Within harmonic transition-state theory on optB88-vdW//rev-vdW-DF2, Mo(CH2CHCH2)(CO)* dissociation into Mo(CH2CHCH2)* and CO* on Mo(321) (remark: the same calculation in rev-vdW-DF2 missed its lab check on barriers; the saddle has no imaginary mode on a rigid slab) is found to have a log10 k_f(200 °C) in s⁻¹ of 4.4, a log10 k_f(300 °C) in s⁻¹ of 5.8, a log10 k_f(400 °C) in s⁻¹ of 6.9 and a log₁₀(k_−1/s⁻¹), reverse step, per site with θ = 1 for each reacting adsorbate, T = 300 °C of 8.6.
OH* → H* + O* on O-precovered Rh(111) (11.9 O atoms/nm²) (slab cell with a surface area of 1.01 nm²) was studied in harmonic transition-state theory on r2SCAN+rVV10//rev-vdW-DF2 (remark: the same calculation in rev-vdW-DF2 missed its lab check on clean surfaces' barriers; the slab's lower magnetic state isn't used), where its log10 k_f(200 °C) in s⁻¹ equals -1.0, its log10 k_f(300 °C) in s⁻¹ equals 1.4, its log10 k_f(400 °C) in s⁻¹ equals 3.2 and its log₁₀(k_−1/s⁻¹), reverse step, per site with θ = 1 for each reacting adsorbate, T = 300 °C equals 4.8.
the step SiF* + H* → HF* + Si* on the (111) facet of Ir was studied in harmonic transition-state theory on r2SCAN+rVV10//rev-vdW-DF2 (remark: the same calculation in rev-vdW-DF2 missed its lab check on barriers), where its log10 k_fwd (s⁻¹ per site, unit coverages) at 200 °C equals -13.7, its log10 k_fwd (s⁻¹ per site, unit coverages) at 300 °C equals -9.0, its log10 k_fwd (s⁻¹ per site, unit coverages) at 400 °C equals -5.7 and its log₁₀(k_−1/s⁻¹), reverse step, per site with θ = 1 for each reacting adsorbate, T = 300 °C equals 9.9.
Within harmonic transition-state theory on optB88-vdW//rev-vdW-DF2, the reaction H2O* + Cl* → HCl* + OH* on Ru(0001) (remark: the same calculation in rev-vdW-DF2 missed its lab check on barriers; only an estimate, as no saddle converged) is found to have a log10 k_fwd (s⁻¹ per site, unit coverages) at 200 °C of -0.8, a log10 k_fwd (s⁻¹ per site, unit coverages) at 300 °C of 1.7, a log10 k_fwd (s⁻¹ per site, unit coverages) at 400 °C of 3.4 and a log₁₀(k_−1/s⁻¹), reverse step, per site with θ = 1 for each reacting adsorbate, T = 300 °C of 12.9.